DFT results

SrLaAsS (R3m)
functional: M06-SX
theoretical electronic band gap: 1.37 eV

ordered In0.25Al0.75P (P-4m2), at 2 GPa
functional: evGW0@r2SCAN
theoretical electronic band gap: 2.33 eV